compound  case  functional  remark  perpendicular height of carbon measured from the outermost atoms of the clean surface [Å]  shortest C–Al distance [Å]  shortest C–Ta distance [Å]  Bader net atomic charge Q(C) [e]
the transition state for diffusion of C into the Al-terminated Al3Ta(110) surface  1.4 C atoms/nm², between its most stable site up to 2.15 Å deep and that 2.15 to 5 Å deep  rev-vdW-DF2  a whole plane shifted sideways, so it may depend on the slab's size  -4.56  1.85  2.32  -2.65